Computed values

HfO2 (space group Pca21, no. 29), Cu_{i} diffusion, path: the lowest for long-range travel along one line, charge +1 | DFT-PBEsol (remark: not checked against measurements) | migration barrier Em: 1.10 eV | pressure derivative of the migration barrier, dE_m/dP: 2.4 Å^3 | rate of change of the diffusion barrier with equibiaxial tensile strain in the (001) plane: -71 meV/% | strain derivative of the migration barrier for uniaxial stress along [100] (tensile strain positive): -58 meV/%